Task: estimate the LDA result for the (110) surface of ScHfRhZn [P4mm] (6.9 Å film).
Answer: near-Fermi-level density of states (DOS, window half-width ≈ 0.2 eV) 0.772 states/eV per atom

Q: What does HISS give for a LaPdSn(10-10) slab [P-62m] (19.7-Å-thick slab)?
A: The near-Fermi-level density of states (DOS, window half-width ≈ 0.2 eV) is 0.354 states/eV per atom.

Q: What does HSE06+D3 give for Sb2AsSe2 [C2/m]?
A: The theoretical minimum direct band gap is 0.529 eV.

Q: What does r2SCAN-L give for neutral B at an interstitial site in Mo2RhPt [P4/mmm] (32-atom supercell)?
A: The near-Fermi-level density of states (DOS, window half-width ≈ 0.4 eV) is 0.748 states/eV per atom.

Q: What does PBEsol give for neutral B at an interstitial site in Pt7Cu2 [P-31m] (Pt-rich environment, 27 atoms per supercell)?
A: The defect formation energy is -0.04 eV.

Q: What does PBEsol+SOC give for a two-dimensional structure of HfSHBr (remark: doubtful)?
A: The E_vac − E_CBM is 4.33 eV.

Task: estimate the PBEsol result for a BaAgSb(100) slab [I41md] (9.4-Å-thick slab).
Answer: WF 2.97 eV

Q: What does r2SCAN give for BaTiO3 [C2/m]?
A: The heat of formation is -3.29 eV atom⁻¹.
Experimentally, BaTiO3 (P4mm) has a formation enthalpy of -394.8 kcal/mol.

Task: estimate the PBEsol result for BeAg2SnTe3S [P1].
Answer: average electron effective mass 0.22 m₀

Task: estimate the LDA result for TiCuAl5 [R3m].
Answer: near-Fermi-level density of states (DOS, window half-width ≈ 0.4 eV) 0.575 states/eV per atom

Task: estimate the r2SCAN result for neutral antisite Ca on the Y sublattice in SrCa2YSe4 [P2/m] (32-atom supercell).
Answer: average outward displacement of the defect's nearest neighbors 0.045 Å and maximum host-atom displacement 0.054 Å

Q: What does vdW-DF-C09 give for neutral antisite Ti on the Mo sublattice in Ti3MoSi4 [Cmc21] (32-atom supercell)?
A: The near-Fermi-level density of states (DOS, window half-width ≈ 0.4 eV) is 0.544 states/eV per atom.

Q: What does PBEsol give for a substitutional Ga impurity at the Cu site in CuBC4N4 (copper(I) tetracyanoborate) [P-43m] (on 1 of 4 sublattice sites)?
A: The net spin magnetization integrated over the cell is 2 Bohr magnetons and the highest spin moment of any atom is 0.078 Bohr magnetons.

Task: estimate the PET-OMat-S (machine-learned potential) result for a neutral Cr-site vacancy in Ti2Cr2CN3 [R-3m] (32-atom cell, chemical potentials of the pure elements).
Answer: defect formation energy 1.62 eV

Task: estimate the N12 result for a neutral S-site vacancy (next to 2 Hf and 1 Ti) in ordered Hf0.5Ti0.5S2 [P21/m] (36-atom cell, chemical potentials of the pure elements) (remark: doubtful: it includes the strain energy of another functional's geometry).
Answer: defect formation energy 1.93 eV

Task: estimate the PBEsol result for a substitutional Sb impurity at the Sn site (site 2 of 2) in K3AuSn4 [Pmmn] (on 1 of 16 sublattice sites).
Answer: substitutional energy 0.02 eV